HSE06 gives W on B's site in Al7BN8 in Cm (an ordered alloy) (remark: spin-orbit coupling matters here, and is left out; less sure for a partly filled d or f shell; the host's gap may be too narrow) an acceptor level (0/−1) above Ev of 4.09 eV and an acceptor level (0/−1) below Ec of 0.96 eV.
RPBE//rev-vdW-DF2 gives CH3 on Ru(0001) with 5.9 preadsorbed O atoms per nm² (in-plane cell area 1.02 nm²) (remark: the same calculation in rev-vdW-DF2 missed its lab check on clean surfaces) a surface binding energy of the adsorbate, Eb (negative if bound) of -1.44 eV and an adsorption energy difference from the bare surface (positive if weaker) of 0.35 eV.
LDA predicts that a bilayer of GaSe-type Ga2SSe (Se-Ga-Ga-S from the bottom) on PtSe2 in AbC BaaB stacking (site order bottom to top, uppercase = anion, coherently strained layers) (remark: not checked against measurements) has an energy relative to AbC AccA stacking of -3.68 meV per unit cell, an interlayer separation measured between the facing planes of atoms of 2.952 Å, a potential step ΔV (upper minus lower vacuum) of -92.1 mV, an interlayer shear mode of rigid layers of 16.7 1/cm and a rigid-layer LBM frequency of 27.7 1/cm.
transition-state theory on HSE06-D3(BJ)//r2SCAN+rVV10 predicts that the reaction BCl3 → BCl2* + Cl* (dissociative adsorption) on bare wurtzite ZnO(10-10) (in-plane supercell area of 1.34 nm²) (remark: r2SCAN+rVV10 missed its lab check on barriers) has a log_10 k(100 °C) for barrier crossing by the adsorbed reactant (k in s⁻¹) of 11.9.
PBEsol ΔSCF on HSE06 geometries gives an O atom (bonded to 1 Zr at 1.93 Å and 1 Hf at 1.94 Å with an angle of 126°; 2.5 Å from the defect's centre; 0.5 Å into the orthorhombic Hf0.5Zr0.5O2 from the interface) at an O vacancy (charge 0; 3.0 Å into the orthorhombic Hf0.5Zr0.5O2 from the interface) in a stack of o-Hf0.5Zr0.5O2(100)/a-SiO2 heterostructure (remark: atoms' shifts narrowly missed their lab check; one small model of the interface; the alloy is an ordered stand-in) an O 1s CLS referenced to the mean line inside the orthorhombic Hf0.5Zr0.5O2 without the defect of -0.58 eV, an O 1s shift, initial-state part, relative to the mean line inside the defect-free orthorhombic Hf0.5Zr0.5O2 of -0.52 eV and a final-state binding-energy shift ΔE_final of O 1s w.r.t. the interior average of defect-free o-phase Hf0.5Zr0.5O2 of -0.06 eV.
ωB97M-V without VV10//ωB97X-D3(BJ) predicts that gaseous As(NH2)(NHtBu)2 (name: aminobis(tert-butylamino)arsine) has a dipole moment of 0.92 D.
RPBE gives SnO2 in P42/mnm (rutile-type structure, in shear on (110) along [001], other stresses relaxed) (remark: the same calculation in r2SCAN missed its lab check) an ideal shear strength (first maximum of the true stress) of 16.0 GPa.
r²SCAN gives an added W atom in organosilicate glass (SiCOH), methyl-to-silicon ratio 2:3 (EF = E_CBM − Eg/2) (remark: not checked against measurements; the glass is a bond-switching model; a higher charge may be more stable; no lower charge was tried) a stable charge state q of 0.00 e.
HSE06 predicts that an iron substitutional on hafnium in HZO in Pc (total magnetization (μB): 4 for q = +2, 5 for q = +1, metastable minimum for q = +1) (remark: the same atoms are lower as another defect; a lower electronic state was found; the host also self-traps holes; such energies were too low in their lab check) has a vertical photoionization energy for hole emission from charge state +2 of 1.91 eV.
rev-vdW-DF2//r2SCAN+rVV10 predicts that the reaction O-H* + Ti(OEt)4 → O-Ti(OEt)3* + EtOH (first ligand exchange) on anatase TiO2(001) surface hydroxylated with 4.7 singly coordinated (terminal) OH per nm² (A = 1.28 nm² per surface cell) (remark: not checked against measurements; the path is probably at a poor site) has a ΔE_rxn from the separated reactants to the adsorbed products, prior to desorption of -1.28 eV.
DD-r2SCAN + one-dimensional multiphonon theory with HSE06 coupling gives the bismuth-bismuth pair (Bi_Si–Bi_Si) in diamond cubic silicon (N↑ − N↓ equivalent to 1 μB at q = +1 and 0 μB at q = 0) (remark: one charge is never the lowest (negative U); it has rearranged away from the named sites; the pair isn't bound at some charges; one vibration describes it poorly; from an extrapolated curve; near or past the s-wave limit, so it only shows fast capture; such values missed their lab check badly, and real capture can be far faster) an electron capture cross section by direct multiphonon emission at room temperature for the defect in charge state +1 of 4.2e-12 cm².
HSE06 predicts that Ru interstitial inside the layer of free-standing monolayer 2H-MoS2 (remark: the same atoms are lower as another defect; such values missed their lab check) has a donor level (+1/0) above Ev of 0.47 eV, a donor level (+1/0) below Ec of 1.75 eV, a vacuum-referenced (+1/0) charge transition level of -5.91 eV, an acceptor level (0/−1) above Ev of 2.58 eV, an acceptor level (0/−1) below Ec of -0.35 eV and a vacuum-referenced (0/-1) charge transition level of -3.80 eV.
HSE06 predicts that the vacancy-silicon pair (V_N–Si_Al) in wurtzite aluminum nitride in P6_3mc (N↑ − N↓ equivalent to 0 μB at q = 0 and 1 μB at q = -1) (remark: from an extrapolated curve; such barriers missed their lab check, and real ones can be far lower) has an electron capture barrier Eb (classical, CCD, initial charge state q = 0) of 0.00 eV.
harmonic transition-state theory on optB88-vdW//rev-vdW-DF2 gives the SiCl4* → SiCl3* + Cl* elementary reaction on Si-terminated CoSi2 ((111) facet) with 3.4 ethylcyclopentadienyl groups per nm² preadsorbed (in-plane cell area 1.49 nm²) (remark: the same calculation in rev-vdW-DF2 missed its lab check on clean surfaces' barriers; the layer has a lower arrangement that the search missed; the barrier may be too low, as DFT didn't follow the whole path; may be too fast, as any rise to the separated fragments isn't counted) a lg(k_fwd/s⁻¹) at 200 °C of -3.6, a lg(k_fwd/s⁻¹) at 300 °C of -0.7, a lg(k_fwd/s⁻¹) at 400 °C of 1.3 and a log10 γ (reaction probability per gas-phase collision with the surface, no blocking by the layer, 300 °C) of -12.1.
r2SCAN on HSE06 geometries gives the vacancy-lanthanum pair (V_O–La_Hf) in hafnon (hafnium orthosilicate) (charge -2, spin 1/2, about Cs symmetry, nucleus: Si with 3 O at 1.70 to 1.72 Å, 2.99 Å from the atom with the most spin) a spin density integrated over the atom's Voronoi cell of 0.131 electrons.
r2SCAN on r2SCAN+rVV10 geometries predicts that a Si atom (bonded to 3 C and Cl) of intact adsorbed SiMe3Cl on bare Cu2O(111) (coverage 0.81 per nm²) (remark: another termination may be more stable; the surface is metastable, as it has a lower form; includes a rearrangement of the slab; at best metastable, as a reacted form is lower) has a Q_Bader of Si (ground state) of 2.78 e.
r2SCAN+rVV10 predicts that the reaction Si-N + HBr → Si-Br + H-N of one molecule with one Si-N bond in SiN:H (Si-rich, amorphous, H content 13 at.%, model Si52N56H16) (at one 1.74 Å bond picked for a low transition state and for a low product, with the attacked Si bonded to 2 N and 2 Si, and the leaving N to 1 H and 2 Si at angles of 113° and 138° to the bond) (remark: the glass is a bond-switching model; the attacked bond doesn't fully break) has a ZPE correction to the TS energy (relative to the gas-phase molecule and the empty glass) of 0.01 eV and a reaction-energy zero-point correction ΔZPE (free gas and pristine glass as reference) of 0.18 eV.
rev-vdW-DF2 predicts that the reaction SiCl2SiCl3* → SiCl3* + SiCl2* on Ni/Si-terminated NiSi(010) (axes b < a < c) (remark: this method missed its lab check; the saddle has no imaginary mode on a rigid slab) has an activation barrier relative to the adsorbed reactant of 0.31 eV.
HSE06 on r2SCAN geometries gives an O atom (bonded to 2 Ga and 2 Zn; to 2 Ga and 1 Zn without the defect; 2.44 Å from the defect) at an O vacancy holding two H (charge +2; as one H on metal and a hydroxyl; the missing O was bonded to 2 Ga and 1 Zn; nearest metals Ga at 1.7 Å, Ga at 1.9 Å, Zn at 2.3 Å, Zn at 2.7 Å and Ga at 3.4 Å) in amorphous Ga-Zn-O with Ga:Zn = 1:1 (remark: such values missed their lab check; a learned potential made the glass) a ¹⁷O quadrupolar coupling constant C_Q of -2.65 MHz.
ωB97X-D3(BJ) predicts that gaseous TeMe(OtBu)⁻ (doublet, anion of: (tert-butoxo)(methyl)tellurium) has a ZPE correction of 4.362 eV.
PBEsol on HSE06 geometries gives the fluorine-niobium pair (F_i–Nb_Hf) in monoclinic hafnia in P2_1/c (charge -2, spin 1, about C1 symmetry, nucleus: Hf with 7 O at 2.03 to 2.35 Å and 1 F at 2.27 Å, 3.38 Å from the atom with the most spin) (remark: hardly checked against measurements for such a metal; the isotropic part lacks core polarization) an A_iso(¹⁷⁷Hf) of 5.86 MHz and a ¹⁷⁷Hf dipolar HFC A_dip (A∥ = A_iso + 2A_dip) of -0.10 MHz.
LAK on r2SCAN geometries gives a Ga atom (bonded to 4 O; 2.84 Å from the defect) at interstitial H (charge -1; as H on metal; nearest metals Ga at 1.5 Å, Ga at 2.5 Å, Ga at 2.8 Å, Ga at 3.0 Å and Ga at 3.2 Å) in Ga2O3 in the amorphous phase (remark: such values missed their lab check; a learned potential made the glass; usually not the lowest form at this charge; includes a lasting rearrangement of the glass) a nuclear quadrupole coupling constant C_Q of ⁷¹Ga of 14.1 MHz.
RPBE on r2SCAN geometries predicts that diffusion of interstitial manganese in vanadium aluminum carbide in P6_3/mmc (remark: not checked against measurements) has an activation energy for migration within the (001) plane of 0.28 eV, an upper bound on the 3D migration barrier of 4.06 eV and a highest saddle-point energy along the Mn diffusion path relative to bulk Mn of 3.49 eV.
ωB97X-D3(BJ) gives the product complex of the gas-phase protolysis Rh(EtCp)(CO)2 + CH3CH2OH → Rh(CH3CH2O)(CO)2 + EtCpH (singlet; EtCpH: 1-ethylcyclopentadiene) a H-C bond distance (bond that forms during the reaction) of 1.10 Å and a Mayer bond order for the hydrogen–carbon bond established in the course of the reaction of 0.89.